First-principles data

Formula  Symmetry  Case  Method  Remark  Result
Si  -  Tc<sub>i</sub>, charge 0, spin 1/2, about D2d symmetry, nucleus: Tc with 10 Si at 2.43 to 2.74 Å, part of the defect and with the most spin  r2SCAN on HSE06 geometries  sensitive to the k-mesh  Voronoi spin population of the atom 0.431 electrons
gaseous InMe2(StBu)⁺  -  doublet, cation of: (tert-butanethiolato)dimethylindium  ωB97X-D3(BJ)  -  Hirshfeld charge on In 0.67 e; q<sub>Hirshfeld</sub> per Me ligand -0.06 e; Hirshfeld charge on the tert-butanethiolato ligand 0.45 e; Hirshfeld atomic spin population of indium 0.02; spin population (Hirshfeld) of each Me ligand 0.01; Hirshfeld spin population on the tert-butanethiolato ligand 0.96
porous OSG (SiCOH) network of composition Si<sub>27</sub>C<sub>18</sub>O<sub>45</sub>H<sub>54</sub> with three Si atoms for every two methyl groups  -  reaction Si-O + HCl → Si-Cl + H-O of one molecule with one Si-O bond, at one 1.63 Å bond in a bridge with Si–O–Si angle 151°, chosen for an energetically low product, nearest neighbours 3 O and 1 C for the attacked Si and 2 Si for the leaving O  r2SCAN+rVV10  the glass is a bond-switching model  theoretical Γ-point band gap of the cell before the molecule is introduced 6.24 eV; theoretical Γ-point band gap of the supercell in the pre-reaction complex 6.27 eV; theoretical Γ-point band gap of the cell at the transition state 5.58 eV; theoretical product-state energy gap of the cell at the Gamma point 6.17 eV
surface dissociation step CH<sub>2</sub>OH* + * → CHOH* + H* on Al/Co-terminated CoAl(110)  -  -  harmonic transition-state theory on optB88-vdW//rev-vdW-DF2  the same calculation in rev-vdW-DF2 missed its lab check on barriers  log₁₀ of the forward rate constant k<sub>f</sub> (s⁻¹) at 200 °C 11.9; log₁₀ of the forward rate constant k<sub>f</sub> (s⁻¹) at 300 °C 12.2; log₁₀ of the forward rate constant k<sub>f</sub> (s⁻¹) at 400 °C 12.4; lg(k<sub>rev</sub>/s⁻¹) at 300 °C, site-normalised, unit coverages 8.2
Sn_Rh in Rh(110) (site depth 1.2 Å)  -  -  rev-vdW-DF2  -  vertical offset of Sn above the highest atoms of the clean substrate -0.96 Å; Sn displacement from the ideal lattice site 0.24 Å; shortest d(Sn–Rh) 2.66 Å; Bader charge of the tin atom 0.81 e; maximum host-atom displacement 0.15 Å
tetragonal LaOs<sub>4</sub>B<sub>4</sub>  P4<sub>2</sub>/n  r2SCAN lattice parameters and atomic positions  PBEsol + Boltzmann transport with a constant mean free path  the same calculation in r2SCAN missed its lab check  apparent carrier concentration from the magnitude of the mean Hall coefficient at 295 K 2.02 ×10²² cm⁻³; μ<sub>H</sub>(295 K) per nm of mean free path 1.50 cm2/V·s
gaseous TaF2Cl2⁻  -  singlet, anion of: dichlorodifluorotantalum  r2SCAN-D4//ωB97X-D3(BJ)  -  singlet–triplet electronic energy gap (E<sub>T</sub> − E<sub>S</sub>) 0.22 eV
monoclinic Os<sub>4</sub>Al<sub>13</sub>  C2/m  structure optimized with r2SCAN, axes chosen so that a > c > b  PBEsol  -  resistivity scaling figure of merit ρλ (constant-λ approximation, from orientation-averaged σ) 24.2 ×10⁻¹⁶ Ω m²
aqueous Si–N hydrolysis (cluster: Si(NH<sub>2</sub>)<sub>3</sub>-NHCH<sub>3</sub>, model for: SiCN, reagent: H2O, assisting species: H<sub>3</sub>PO<sub>4</sub>)  -  microsolvated by 3 extra waters, 1 mol/L etchant, associative route  PBE0-D3(BJ)/SMD//B3LYP-D4  this method missed its lab check  Gibbs free energy change from the separated reactants to the product complex at 25 °C -146.3 kJ/mol
amorphous Al2O3 with 7.2 OH per nm²  -  trimethylgallium adsorbed on a full inhibitor layer of aniline (bound by aniline + OH* → C6H6N* + H2O; 4.5 per nm²), 1.11 nm² cell  r2SCAN+rVV10  one patch of a glass that a learned potential made; the slab has a lower form  shortest distance from the molecule's Ga to an inhibitor's H 2.61 Å; vertical distance of the precursor's Ga above the undisturbed layer's highest heavy atom 2.2 Å; net charge of the adsorbed molecule by Bader charge analysis -0.01 e
the gas-phase reaction SbH2(OiPr) → SbH3 + Me2CO  -  -  transition-state theory on PBE0-D3(BJ)  not checked against measurements  lg(k∞/s⁻¹) at T = 200 °C -9.9; lg(k∞/s⁻¹) at T = 300 °C -5.9; lg(k∞/s⁻¹) at T = 400 °C -3.0
amorphous SiO<sub>2</sub> surface with 1.4 free OH/nm²  -  etch step (*O)3SiF + HF(g) + HF(g) → (*O)2SiF2 + *OH + HF(g) (HF breaking the Si-O back bond, with a second HF as the proton's relay), attack on the 1.66 Å bond of the Si with pre-reaction bonds to F (1.58 Å) and O (1.62, 1.64, 1.66 Å), in a cell of 1.45 nm²  HSE06-D3(BJ)//r2SCAN+rVV10  not checked against measurements; a lower adsorbed state, with the proton already passed, may exist; one patch of a glass that a learned potential made; one site of one small amorphous model; the surface is metastable, as it has a lower form  E<sub>coads</sub> (both molecules before reaction, negative when bound) -1.12 eV
reaction Ti(N(CH3)2)2(Cp)* → Ti(N(CH3)2)(Cp)* + N(CH3)2* on Si-terminated C49-TiSi2(021) (axes a < c < b)  -  -  harmonic transition-state theory on optB88-vdW//rev-vdW-DF2  the same calculation in rev-vdW-DF2 missed its lab check on barriers; the saddle has no imaginary mode on a rigid slab  log₁₀ of the forward rate constant k<sub>f</sub> (s⁻¹) at 200 °C 11.3; log₁₀ of the forward rate constant k<sub>f</sub> (s⁻¹) at 300 °C 11.5; log₁₀ of the forward rate constant k<sub>f</sub> (s⁻¹) at 400 °C 11.7; lg(k<sub>rev</sub>/s⁻¹) at 300 °C, site-normalised, unit coverages 4.3
Al on Pt's site in a stack of amorphous HfO2 between Pt(111) electrodes  -  outermost electrode layer at interface 1, site coordinated by 1 O + 9 Pt, 9.9×10¹³ cm⁻²  LAK  one site in one model; run without spin; not checked against measurements  formation energy at the electrode's Fermi level (against fcc Al and fcc Pt) -2.86 eV
amorphous Si3N4 with 4.3 NH2 and 4.3 NH per nm²  -  reaction Mo(CO)6 → MoC6O6(NH2)* (in which the surface's Si-N bond parts, with what it took from the surface in brackets) at a full inhibitor layer of pivalic acid (bound by tBuCOOH + NH2* → C5H9O2* + NH3; 3.4 per nm²), less one molecule per cell,, 1.16 nm² cell, gas at 10 Pa  transition-state theory on ωB97M-V//r2SCAN+rVV10  not checked against measurements; its edge-sharing tetrahedra may be unusually reactive; one patch of a glass that a learned potential made; the slab has a lower form; with estimated vibrations  common logarithm of the forward reaction rate coefficient (per second, from the adsorbed state) at 250 °C -12.3
Cr adatom on free-standing monolayer h-BN  -  -  HSE06  a hybrid suits the metal reservoir poorly; not checked against measurements  E^f[D^0] with bcc Cr as the Cr reservoir 2.79 eV
gaseous Ru(Me-amd)(CO)⁻  -  triplet, anion of: carbonyl(N,N'-dimethylacetamidinato)ruthenium  ωB97M-V//ωB97X-D3(BJ)  the singlet is spin-contaminated, so the true gap may differ much  S–T gap E<sub>singlet</sub> − E<sub>triplet</sub> (without ZPVE) 0.18 eV
Ru(0001) (one adatom)  -  reaction RuCl2(CO)* → RuCl2(CO)(g) at the added Ru atom (originally bonded to 3 Ru), lateral cell area of 1.57 nm²  RPBE//r2SCAN+rVV10  not checked against measurements; a state may be metastable; another spin state is close in energy  desorption energy of the etching product 2.54 eV
tetragonal GeSi<sub>3</sub>  P-4m2  Co<sub>i</sub>, alloy with an ordered atomic arrangement  r2SCAN  may be far off, from a poor partition  Bader charge of the Co atom in charge state +1 0.30 e; Bader charge of the Co atom in charge state 0 0.10 e
InGaZnO<sub>4</sub> (amorphous, quench rate = 270 K/ps)  -  In atom (neighbours O at 2.12, 2.21, 2.22, 2.25 and 2.46 Å; H at 1.79 Å; nearest metal Ga at 3.09 Å; 1.79 Å from the defect) at an O vacancy holding two H (charge 0; as two H on metals; the missing O was bonded to 2 In, 1 Ga and 1 Zn; nearest metals Ga at 1.8 Å, In at 2.2 Å, In at 2.3 Å, Zn at 2.3 Å and In at 3.6 Å)  r2SCAN  not checked against measurements; a learned potential made the glass; with the core hole its sign may differ  initial-state In 1s binding energy relative to the average for indium in the defect-free film -0.34 eV; In 1s BE shift (initial state only, same atom, defective minus pristine) -0.24 eV
V_O–S complex near the a-Al<sub>2</sub>O<sub>3</sub>/a-InGaZnO<sub>4</sub> interface  -  5.1 angstroms inside the Al<sub>2</sub>O<sub>3</sub> (amorphous) from interface 1  TASK  one site in one model; the same calculation in HSE06 missed its lab check  E(+2/0) − E<sub>V</sub>, with E<sub>V</sub> of amorphous InGaZnO<sub>4</sub> 0.76 eV
clean W(110) vs. a-Si<sub>3</sub>N<sub>4</sub> bearing 4.3 NH<sub>2</sub>/nm² and 4.3 NH/nm²  -  initial uptake of tetraisopropoxohafnium after the inhibitor aniline (100 Pa; a layer with a one-molecule gap in each cell wherever it stays), at 10 Pa precursor  transition-state theory on r2SCAN+rVV10 (no better than guessing on published processes)  this method missed its lab check on sticking probabilities; first steps on ideal surfaces, not a film's selectivity; one patch of a glass that a learned potential made; the slab has a lower form; this approach missed its lab check on selectivity; uptake on W(110) may be too high  decadic logarithm of the uptake rate ratio r(W(110))/r(Si<sub>3</sub>N<sub>4</sub>) at 150 °C 0.0; decadic logarithm of the uptake rate ratio r(W(110))/r(Si<sub>3</sub>N<sub>4</sub>) at 250 °C 0.0; decadic logarithm of the uptake rate ratio r(W(110))/r(Si<sub>3</sub>N<sub>4</sub>) at 350 °C 0.5
CH<sub>2</sub>CHCH<sub>2</sub>_ads on iridium (111)  -  -  optB88-vdW//rev-vdW-DF2  the same calculation in rev-vdW-DF2 missed its lab check  formation energy referenced to gas-phase CH<sub>4</sub> and H<sub>2</sub> 1.64 eV
a-InGaO (In:Ga = 1:2)  -  O atom (bonded to 2 In and 1 Ga at 1.79 to 2.14 Å), pristine, quenched model 2  HSE06 on r2SCAN geometries  such values missed their lab check; a learned potential made the glass  ¹⁷O quadrupole coupling C_Q (eQV_zz/h) 4.89 MHz
m-ZrO<sub>2</sub>  -  v<sub>Zr</sub>, spin state with total moment 0 μB for defect charge 0 and 1 μB for defect charge -1  HSE06  a lower electronic state was found; from an extrapolated curve; such values missed their lab check  Franck–Condon shift d<sub>FC</sub> in charge state -1, from the geometry of charge state 0 4.19 eV
clean RuAl(110) slab  -  surface Al atom (bonded to 6 Ru and 3 Al, and to F of the adsorbate; level with the adsorbate-free surface's top heavy atom) beside reacted HF (split into F (on Al and Ru) and H (on Ru)), adsorption density 1.00 nm⁻²  RPBE ΔSCF on r2SCAN+rVV10 geometries  its lab check passed, but had no case like this; other products may be lower  aluminum 2p3/2 core-electron binding energy shift (ΔCEBE) from the same level in the substrate 0.96 eV
entrance complex for the MoO<sub>2</sub>I + SiCl<sub>3</sub>I abstraction channel of the gas-phase MoO<sub>2</sub>I<sub>2</sub> + SiCl<sub>3</sub> reaction  -  spin-1/2 state  ωB97M-V//ωB97X-D3(BJ)  not checked against measurements  enthalpy relative to the separated reactants at 298 K -27.2 kJ/mol
the gas-phase reaction AlMe2(GeH3) → AlMe2 + GeH3  -  -  PBE0-D3(BJ)  -  d(Al-Ge) to the leaving ligand in the reactant 2.476 Å; total Wiberg-Mayer bond order to the leaving ligand 0.92; relaxed force constant of the breaking bond 124 N/m; q<sub>Bader</sub>(LG), reactant (LG = leaving group) -0.68 e; unrelaxed electronic dissociation energy 296 kJ/mol
an extra H atom in amorphous Ni50Zr50  -  in one cell, at the highest saddle of the easiest endless path, with nearby atoms Zr 1.93, Zr 1.96, Zr 1.97 Å away  r2SCAN  a learned potential made the glass  imaginary vibrational frequency of H in the fixed host (lowest of three modes) 512 cm⁻¹; intermediate of the three vibrational eigenfrequencies of the H atom in a static host 1456 cm^-1; H vib. freq. (highest of 3, fixed host) 1530 cm^-1
asymmetric 44.4° grain boundary (1 -11 5)/(-1 -1 1) (Σ21) in CsCl-type NiAl  -  -  r2SCAN + Landauer transport  this method missed its lab check on pure metals' clean boundaries  resistance–area product (RA) 0.744 fΩ m²; mean electron reflectance with the (1 -11 5) grain as the incident side 42.1 %; mean electron reflectance with the (-1 -1 1) grain as the incident side 45.6 %; Landauer conductance per unit cross-sectional area 0.5892 ×10¹⁵ S/m²
oxygen vacancy with incorporated nitrogen near the interface of amorphous SiO<sub>2</sub> on amorphous InGaZnO<sub>4</sub>, model 2  -  1.3 angstroms inside the InGaZnO<sub>4</sub> (amorphous) from interface 2  TASK  one site in one model; one charge is only metastable; the glass itself may hold the carrier; the passivant doesn't stay bonded at the defect; includes a wider rearrangement of the stack; an unsure charge correction; the same calculation in HSE06 missed its lab check  E(+4/+3) − E<sub>V</sub>, with E<sub>V</sub> of amorphous InGaZnO<sub>4</sub> -0.13 eV
free pair of neutral niobium and technetium atoms  -  head-on approach along the lowest potential curve found, at the stated c.m. energy  scalar-relativistic LDA  not checked against measurements  classical turning point at 1 eV 1.518 Å; classical turning point at 3 eV 1.490 Å; classical turning point at 10 eV 1.417 Å; classical turning point at 30 eV 1.292 Å; classical turning point at 100 eV 1.098 Å; classical turning point at 300 eV 0.898 Å